Calculated properties

We ran r2SCAN+rVV10 on the Pt₃Sn (111)–diamond-type C (001) interface and found that its spacing is 1.96 Å. When PtGe₂(100)/Ge(001) contact with Sb dopant atoms on interfacial Ge sites (1.55×10¹⁴ cm⁻²) is calculated with hybrid DFT (HSE06) (remark: the Fermi level reaches a band edge; a lone dopant may differ; an idealized interface; the same calculation in r2SCAN failed its lab check), the electron barrier is 0.63 eV and the hole barrier is 0.12 eV. When I41/a ZrGeO4(001) on P63/mmc SrIn2P2(0001) is calculated with r2SCAN+rVV10 with HSE06 band edges, the valence offset (film less substrate) is -4.22 eV and the conduction offset (film less substrate) is 0.60 eV. We ran r2SCAN+rVV10 with HSE06 band edges on the Ir (111)–BaO (110) interface and found that its electron barrier is 1.49 eV.